Al-doped BaTiO3 perovskite with 1 Al on Ti sites and 1 interstitial hydrogen per 8 f.u., lowest-energy configuration found, zero stress, space group P1, pseudocubic axes with a ≤ b ≤ c
functional: PBEsol
remark: not checked against measurements
lattice constant a: 3.940 Å
lattice constant b: 4.003 Å
lattice constant c: 4.016 Å
volume per formula unit: 63.35 Å³
mean bond angle at the anions that join octahedra: 173.6 degrees
largest deviation of a cell angle from 90°: 0.3 degrees

rutile TiO2 supercell (8 formula units) containing 1 oxygen vacancy and 2 Al substituting for Ti, most stable of the arrangements considered, (101) epilayer, 50% of the pseudomorphic strain on RuO2, symmetry P1, ideal rutile lattice directions
functional: PBEsol
remark: not checked against measurements; the film keeps a shear from its dopants' order
lattice constant a: 4.561 Å
lattice constant b: 4.508 Å
lattice constant c: 2.953 Å

polar orthorhombic HfO2 (space group Pca2_1) with 3.12% of the cations replaced by Mg and 6.25% by Nb, unstressed, disorder represented by a single Hf29Nb2MgO64 quasirandom cell
functional: HSE06
remark: not checked against measurements
lattice constant a: 5.240 Å
lattice constant b: 5.019 Å
lattice constant c: 5.052 Å

wurtzite ZnO:Zr with 2.08% cation-site substitution and 2.08% of cation sites vacant for charge compensation, unstressed, disorder represented by a single Zn46ZrO48 quasirandom cell
functional: HSE06
remark: not checked against measurements
lattice constant a: 3.270 Å
lattice constant c: 5.165 Å

GaSb (F-43m), under a constant hydrostatic pressure of 8 GPa
functional: r2SCAN
lattice constant a: 5.905 Å
observed: GaSb (F-43m) at ambient pressure: a = 6.097 Å

layered hexagonal (held flat) AlN with Be on 4.17% of the cation sites and Si on 4.17% of the cation sites, stress-free, one quasi-random Al44Be2Si2N48 cell
functional: LDA
remark: not checked against measurements
lattice constant a: 3.252 Å
lattice constant c: 4.111 Å

polar orthorhombic (Pca21) Hf0.75Zr0.25O2 with Sc on 12.5% of the cation sites and compensating vacancies on 3.12% of the O sites, stress-free, one quasi-random Hf21Zr7Sc4O62 cell
functional: LDA
remark: not checked against measurements
lattice constant a: 5.134 Å
lattice constant b: 4.998 Å
lattice constant c: 5.025 Å

GaN:Li,Ti (4.17 and 8.33 cat%, respectively), layered hexagonal structure with the layers fixed flat, unstressed, disorder represented by a single Ga42Ti4Li2N48 quasirandom cell
functional: r2SCAN
remark: not checked against measurements
lattice constant a: 3.322 Å
lattice constant c: 4.669 Å

anatase cell of 16 TiO2 units with 1 Mg and 1 W occupying Ti positions, Pmm2 symmetry, lowest in energy of the configurations tested, relaxed at zero stress, axes as in ideal anatase (a ≤ b)
functional: LDA
remark: not checked against measurements
lattice constant a: 3.753 Å
lattice constant b: 3.755 Å
lattice constant c: 9.496 Å
volume per formula unit: 33.45 Å³

Ga+Y co-substituted rocksalt AlN (cation-site fractions: 16.7% Ga, 16.7% Y), unstressed, disorder represented by a single Al32Ga8Y8N48 quasirandom cell
functional: LDA
remark: not checked against measurements
lattice constant a: 4.219 Å

GaN:Mg,Ti (16.7 and 16.7 cat%, respectively), layered hexagonal structure with the layers fixed flat, epitaxially strained to the (0001) plane of the wurtzite phase at 0% biaxial strain, single Ga32Mg8Ti8N48 SQS
functional: r2SCAN+rVV10
remark: not checked against measurements
lattice constant a: 3.229 Å
lattice constant c: 4.795 Å

Li+P co-substituted rocksalt AlN (cation-site fractions: 12.5% Li, 12.5% P), unstressed, disorder represented by a single Al36Li6P6N48 quasirandom cell
functional: PBEsol
remark: not checked against measurements
lattice constant a: 4.030 Å

AlN:Sr,Ge (8.33 and 8.33 cat%, respectively), layered hexagonal structure with the layers fixed flat, unstressed, disorder represented by a single Al40Sr4Ge4N48 quasirandom cell
functional: r2SCAN
remark: not checked against measurements
lattice constant a: 3.378 Å
lattice constant c: 4.297 Å

perovskite-type GdScO3, (111) film, -2% epitaxial strain, P21/c structure, pseudocubic cell with a ≤ b ≤ c
functional: LDA
remark: not checked against measurements
lattice constant a: 3.827 Å
lattice constant b: 3.915 Å
lattice constant c: 3.915 Å
volume per formula unit: 58.57 Å³
mean bond angle at the anions that join octahedra: 141.2 degrees
largest deviation of a cell angle from 90°: 2.6 degrees

Sr-substituted polar orthorhombic Hf0.5Zr0.5O2 with Sr on 3.12% of cation sites, having compensating vacancies on 1.56% and uncompensated vacancies on 3.12% of its O sites, unstressed, disorder represented by a single Zr16Hf15SrO61 quasirandom cell
functional: LDA
remark: not checked against measurements
lattice constant a: 5.182 Å
lattice constant b: 5.007 Å
lattice constant c: 5.034 Å

Mn-doped wurtzite ZnO with Mn on 33.3% of cation sites, unstressed, disorder represented by a single Zn32Mn16O48 quasirandom cell
functional: r2SCAN
remark: not checked against measurements; an electronic state is unsure
lattice constant a: 3.284 Å
lattice constant c: 5.270 Å

perovskite SrTiO3/SrHfO3 (001) superlattice, 1/3 period, free-standing, monoclinic Pc, a_pc ≤ b_pc
functional: r2SCAN+rVV10
remark: not checked against measurements
lattice constant a: 4.046 Å
lattice constant b: 4.046 Å
lattice constant c: 4.027 Å
volume per formula unit: 65.90 Å³
mean bond angle at the anions that join octahedra: 159.9 degrees
largest deviation of a cell angle from 90°: 0.1 degrees

AlN:Sr,Si (8.33 and 8.33 cat%, respectively), layered hexagonal structure with the layers fixed flat, unstressed, disorder represented by a single Al40Sr4Si4N48 quasirandom cell
functional: PBEsol
remark: not checked against measurements
lattice constant a: 3.374 Å
lattice constant c: 4.246 Å

rutile TiO2/SnO2 (100) superlattice, 7 + 1 cation layers per period, relaxed at zero stress, P2/m, referred to the ideal rutile unit cell axes
functional: LDA
remark: not checked against measurements; the rutile cell can't hold a distortion that may lower it
lattice constant a: 4.580 Å
lattice constant b: 4.572 Å
lattice constant c: 2.951 Å
volume per formula unit: 30.90 Å³

rock salt AlN with Li on 12.5% of the cation sites and Ta on 12.5% of the cation sites, stress-free, one quasi-random Al36Li6Ta6N48 cell
functional: PBEsol
remark: not checked against measurements
lattice constant a: 4.121 Å

polar orthorhombic (Pca21) ZrO2 with Mg on 6.25% of the cation sites and Ta on 12.5% of the cation sites, stress-free, one quasi-random Zr26Ta4Mg2O64 cell
functional: LDA
remark: not checked against measurements
lattice constant a: 5.194 Å
lattice constant b: 4.984 Å
lattice constant c: 5.009 Å

Sr-Sn codoped zincblende GaN with 12.5% and 12.5% of the cations replaced, respectively, unstressed, disorder represented by a single Ga36Sr6Sn6N48 quasirandom cell
functional: PBEsol
remark: not checked against measurements
lattice constant a: 4.676 Å

Be-doped rock-salt MgO (4 Be replacing Mg in 16 formula units), one SQS, (111)-oriented film, in-plane lattice fixed to that of NbN, space group P1, pseudocubic a ≤ b ≤ c
functional: PBEsol
remark: not checked against measurements; the rock-salt cell is probably only metastable; the rock-salt cell is far from its ideal form; for one orientation of the dopants; the film keeps a shear from its dopants' order
lattice constant a: 4.255 Å
lattice constant b: 4.272 Å
lattice constant c: 4.460 Å

(Bi, Sc) co-substituted perovskite SrTiO3 (1 Bi on Sr sites and 1 Sc on Ti sites per 8 formula units), one quasi-random cell, stress-free, space group R3, pseudocubic axes a ≤ b ≤ c
functional: PBEsol
remark: not checked against measurements
lattice constant a: 3.920 Å
lattice constant b: 3.920 Å
lattice constant c: 3.920 Å
volume per formula unit: 60.23 Å³
mean bond angle at the anions that join octahedra: 164.2 degrees
largest deviation of a cell angle from 90°: 0.1 degrees

Sr-Hf codoped zincblende GaN with 4.17% and 4.17% of the cations replaced, respectively, unstressed, disorder represented by a single Ga44Sr2Hf2N48 quasirandom cell
functional: LDA
remark: not checked against measurements
lattice constant a: 4.514 Å

polar orthorhombic ZrO2 (space group Pca2_1) with 3.12% of the cations replaced by Ge and 3.12% by Sn, unstressed, disorder represented by a single Zr30GeSnO64 quasirandom cell
functional: r2SCAN+rVV10
remark: not checked against measurements
lattice constant a: 5.286 Å
lattice constant b: 5.049 Å
lattice constant c: 5.077 Å

zinc blende ZnO with Na on 8.33% of the cation sites and Al on 8.33% of the cation sites, stress-free, one quasi-random Zn40Na4Al4O48 cell
functional: r2SCAN+rVV10
remark: not checked against measurements
lattice constant a: 4.548 Å

Mg+Mo co-substituted rocksalt AlN (cation-site fractions: 37.5% Mg, 12.5% Mo), unstressed, disorder represented by a single Al24Mg18Mo6N48 quasirandom cell
functional: PBEsol
remark: not checked against measurements
lattice constant a: 4.199 Å

wurtzite ZnO with In on 8.33% of the cation sites and compensating vacancies on 4.17% of the cation sites, stress-free, one quasi-random Zn42In4O48 cell
functional: LDA
remark: not checked against measurements
lattice constant a: 3.228 Å
lattice constant c: 5.129 Å

Ruddlesden-Popper Sr5Ti4O13 with 2 Ca for Sr in 2 formula units, lowest arrangement found, stress-free, space group Cc, the ideal Ruddlesden-Popper cell's axes a ≤ b
functional: LDA
remark: not checked against measurements
lattice constant a: 3.853 Å
lattice constant b: 3.853 Å
lattice constant c: 34.954 Å
volume per formula unit: 259.40 Å³
mean bond angle at the anions that join octahedra: 169.8 degrees
largest deviation of a cell angle from 90°: 0.3 degrees

Li-P codoped zincblende AlN with 4.17% and 4.17% of the cations replaced, respectively, unstressed, disorder represented by a single Al44Li2P2N48 quasirandom cell
functional: r2SCAN+rVV10
remark: not checked against measurements
lattice constant a: 4.359 Å

layered hexagonal (held flat) GaN with Cr on 4.17% of the cation sites, stress-free, one quasi-random Ga46Cr2N48 cell
functional: r2SCAN+rVV10
remark: not checked against measurements
lattice constant a: 3.312 Å
lattice constant c: 4.667 Å